{"compound": "PdSSe", "space_group": "Pbca, No. 61", "system": "chemically disordered alloy", "method": "HSE06 hybrid DFT", "theoretical minimum direct band gap over the sampled k-points [eV]": 1.49, "theoretical bandgap bowing coefficient b [eV]": -0.33}